Simulation summary

nickel digermanide (space group Cmce), (001) in-plane biaxial strain of -1% / vdW-DF-cx / density of states within about 0.4 eV of the Fermi level 0.367 states/eV per atom / mean in-plane stress, positive in tension -2.697 GPa
C14 ScFe2, (10-10) in-plane biaxial strain of -1% / PBE / density of states within about 0.4 eV of the Fermi level 0.922 states/eV per atom / spin polarisation near the Fermi level 4.57 % / largest spin moment on one atom 1.504 μB